## Al1 Ga2 O6 Sc1 [#12], on the lattice of Lu2ScAlO6
WC results
effective mass of electrons: 0.27 mₑ